Q: What does evGW0 give for Ba3V2O8 in R-3m (on the r2SCAN structure)?
A: The computed E_g (direct) is 6.65 eV.
Experimentally, Ba3V2O8 (R-3m) has an optical gap of 4.0 eV (rhombohedral, fundamental absorption boundary, optical absorption).

Q: What does HSE06 give for interstitial Ni in amorphous La2O3 (mean over sites) (remark: this method missed its lab check; a learned potential made the glass; often inside a band)?
A: The vertical transition level (+2 → +3) relative to the valence band maximum is -0.10 eV and the energy separation from the vertical +2 → +3 level up to the conduction band edge is 4.87 eV.

Task: estimate the r²SCAN+rVV10 result for tetragonal Au2S2Sr in I4_1/amd, no. 141.
Answer: EFG V_zz (Au) -48.4 ×10²¹ V/m² and asymmetry parameter of the electric field gradient at Au 0.34

Q: What does r²SCAN+rVV10 with HSE06 band edges give for the Mn_Ge defect in monoclinic GeSc2Te4 in C2/m, no. 12 (growth conditions most conducive to defect formation) (remark: Its formation energy is below zero at every Fermi level, so either the crystal takes up this defect in bulk, or a competing phase that would limit it isn't listed)?
A: The formation energy at the VBM for charge state 0 is -0.16 eV.

Task: estimate the r²SCAN result for SrAg2Au in R3m.
Answer: EFG V_zz (Au) 21.7 ×10²¹ V/m² and asymmetry parameter of the electric field gradient at Au 0.00

Q: What does r²SCAN give for orthorhombic Au3Yb in Pmmn, no. 59?
A: The energy width ΔE of the hyperbolic window is 0.00 eV.

Task: estimate the r²SCAN result for rhombohedral Ir3Se6Te2 in R-3, no. 148.
Answer: EFG V_zz (Ir) -5.84 ×10²¹ V/m², asymmetry parameter of the electric field gradient at Ir 0.78, modulus of the iridium nuclear quadrupole coupling e²Qq/h 115 MHz and highest ν_NQR(Ir) 63.1 MHz

Task: estimate the r²SCAN+SOC result for hexagonal Fe3RuY2 in P6_3/mmc, no. 194.
Answer: m_orb(Fe) for M ∥ c 0.050 μB, m_orb(Ru) for M ∥ c 0.034 μB and orbital moment of Fe for a-axis magnetisation 0.053 μB

Task: estimate the r²SCAN with HSE06 band edges result for the Cu_i defect in orthorhombic MoO3 in Pna2_1, no. 33 (remark: further charges may be stable).
Answer: E_c − ε(2+/3+) 1.52 eV

Q: What does HSE06 give for W vacancy in W2SeS3 in Pm (site 1b at 0.49 0.5 1.0) (remark: further charges may be stable)?
A: The ε(−/0) − E_v is 0.37 eV, the E_c − ε(−/0) is 1.17 eV, the ε(2−/−) − E_v is 0.79 eV, the E_c − ε(2−/−) is 0.74 eV, the ε(3−/2−) − E_v is 1.28 eV and the E_c − ε(3−/2−) is 0.26 eV.

Q: What does r²SCAN give for the 197Au Mössbauer spectrum of V6AuAs in Pm-3?
A: The Au quadrupole splitting is 0.50 mm/s, the EFG V_zz (Au) is 4.69 ×10²¹ V/m² and the asymmetry parameter of the electric field gradient at Au is 0.00.

Q: What does HSE06+SOC give for triclinic Ge7Si25 in P1, no. 1?
A: The S (undoped, highest-σ direction, 600 K) is 177 μV/K, the undoped Seebeck coefficient along the second-best conducting direction at 600 K is -41 μV/K and the undoped Seebeck coefficient along the second-best conducting direction at 900 K is 19 μV/K.

Task: estimate the r²SCAN+rVV10 result for W(110) on LiTaO3(11−20) (lithium niobate structure) (remark: this method failed a lab check: a work of adhesion's change between two substrates).
Answer: ideal work of separation (W_sep) 1.93 J m-2, adhesion work (no more than twice the surface energy of the metal) 1.93 J m-2 and contact angle (CA) 120 °

Task: estimate the r²SCAN result for the 193Ir Mössbauer spectrum of tetragonal BIr2PdY in P4/mmm, no. 123.
Answer: Ir quadrupole splitting 3.17 mm/s, EFG V_zz (Ir) 18.4 ×10²¹ V/m² and asymmetry parameter of the electric field gradient at Ir 0.88

Task: estimate the r²SCAN+rVV10 result for SrHgNpBr6 in P312.
Answer: EFG V_zz (Hg) 0.168 ×10²¹ V/m² and asymmetry parameter of the electric field gradient at Hg 0.00

Task: estimate the r²SCAN+rVV10 result for a chalcopyrite CaGeN2(001)/tetragonal InGaP2(001) [zincblende (100)] junction.
Answer: shortest interfacial contact distance 2.18 angstrom

Q: What does r²SCAN+SOC give for orthorhombic Co3Ir in Cmmm, no. 65?
A: The anisotropy field is 4.9 T.

Task: estimate the r²SCAN result for orthorhombic Cu3PtY3 in Imm2, no. 44.
Answer: EFG V_zz (Pt) 23.0 ×10²¹ V/m² and asymmetry parameter of the electric field gradient at Pt 0.42

Q: What does r²SCAN+SOC give for CoPt3 in P63/mmc?
A: The m_orb(Co) for M ∥ c is 0.021 μB, the m_orb(Pt) for M ∥ c is 0.076 μB and the orbital moment of Co for a-axis magnetisation is 0.040 μB.

Task: estimate the HSE06 result for trigonal Cl9Cu2K3V in P-3m1, no. 164.
Answer: computed E_gap 0.41 eV

Q: What does r²SCAN give for the 193Ir Mössbauer spectrum of orthorhombic In2Ir2PtSnY3 in Amm2, no. 38?
A: The Ir quadrupole splitting is 5.44 mm/s, the EFG V_zz (Ir) is 34.8 ×10²¹ V/m² and the asymmetry parameter of the electric field gradient at Ir is 0.29.

Task: estimate the r²SCAN+SOC result for tetragonal CoIrV2 in P4/mmm, no. 123.
Answer: m_orb(Ir) for M ∥ c 0.023 μB and orbital moment of Ir for a-axis magnetisation 0.014 μB

Q: What does r²SCAN+rVV10 give for tetragonal At2Br4Cs2Nb in I4/mmm, no. 139?
A: The Nb spin moment magnitude (with SOC) is 0.73 μB and the net spin magnetisation including spin-orbit coupling is 1.01 μB per formula unit.

Task: estimate the r²SCAN with HSE06 band edges result for the Sb_Ge defect in tetragonal GeHf3O8 in I-42m, no. 121 (growth conditions most conducive to defect formation).
Answer: formation energy ΔE_f with the Fermi level at the center of the bandgap 1.17 eV